DFT results

DFT (r2SCAN) predicts that CaCoSn3 [#107] has an unscreened free-carrier plasma energy ħω_p of 3.52 eV, a lowest principal unscreened plasma frequency of 3.26 eV, a ħω of the lowest plasmon of 13.93 eV, a quasi-static Q_LSPR (−ε1/ε2) at 633 nm of 0.24, a solar absorptivity of the opaque material of 41 % and a daylight transmission at 10 nm thickness of 26 %. DFT (r2SCAN) predicts that ErV2Ga4 [I4/mmm] has a plasma frequency ωp of 2.64 eV, a vF,rms of 2.91 ×10⁵ m/s, a product of resistivity and mean free path of 22.8 ×10⁻¹⁶ Ω m², an ωp,min of 2.10 eV, a plasma frequency along the direction where it is highest of 2.87 eV and a best-axis ρλ of 18.6 ×10⁻¹⁶ Ω m². r2SCAN+rVV10 gives Nd2Te6Tl3Y [#12] a first-neighbor distance r(Y–Te) of 3.10 Å, a first-neighbor distance r(Nd–Te) of 3.17 Å and a first-neighbor distance r(Tl–Te) of 3.42 Å. DFT (r2SCAN) predicts that Fe2Si3Zr3 [#63] has a bulk modulus K of 147 GPa. DFT (r2SCAN) predicts that Al2PdPt2ZnZr3 [#38] has an interband ε2 at 0.5 eV of 23, an interband ε2 at 0.75 eV of 32, an interband ε2 at 1 eV of 28, an interband ε2 at 1.25 eV of 24, an interband ε2 at 1.5 eV of 25 and an interband ε2 at 2 eV of 30. DFT (r2SCAN) predicts that Pt8VZn2 [#12] has a mean V Bader volume of 9.1 Å3, a mean Pt Bader volume of 16.7 Å3 and a mean Zn Bader volume of 10.2 Å3. DFT (r2SCAN) predicts that Bi2GaZr6 [#189] has a Zr 4d PDOS at EF (states/eV/Zr atom) of 0.44, a Ga 4s PDOS at EF (states/eV/Ga atom) of 0.005, a Ga 4p PDOS at EF (states/eV/Ga atom) of 0.066, a Bi 6s PDOS at EF (states/eV/Bi atom) of 0.002 and a Bi 6p PDOS at EF (states/eV/Bi atom) of 0.079. r2SCAN+rVV10 gives CeCl4H2Pu [#187] a me* in the ab plane of 39 m_0.